DFT results

PBEsol run on wurtzite AlN [P63mc] finished: theoretical smallest direct gap = 4.062 eV; vs measured: band gap = 6.2 eV (adamantine, 300 K)
PET-MAD-S 1.6 (machine-learned potential) run on In2AsSb [P3m1] finished: volume = 32 Å³/atom
PBE run on GaAl2SbAs2 [I-4m2] finished: lattice constant a = 4.179 Å, lattice constant c = 17.71 Å, density = 4.244 g/cm³, mean distance to the nearest neighbour = 2.534 Å, shortest distance from Sb to its first shell of neighbours = 2.648 Å, longest distance from Sb to its first shell of neighbours = 2.648 Å
PBE run on GeSi4C5 [Cm] finished: density of states within about 0.2 eV of the Fermi level = 0.101 states/eV per atom